{"formula": "MnRbAtO6", "sg": "P312, trigonal", "xc": "DFT-r2SCAN", "computed direct band gap [eV]": 1.33, "computed E_gap with SO coupling [eV]": 1.30}
{"formula": "Ba4P2S", "sg": "Fd-3m, cubic", "xc": "r2SCAN+rVV10", "computed direct band gap [eV]": 1.25}
{"formula": "Mg2RaH6", "sg": "P4/mmm, tetragonal", "xc": "DFT-HSE06", "computed direct band gap [eV]": 4.12, "computed E_gap with SO coupling [eV]": 3.26, "computed direct gap Eg,dir with spin-orbit coupling included [eV]": 4.13}
{"formula": "alpha-MoMnO4", "xc": "DFT-HSE06", "computed direct band gap [eV]": 3.56}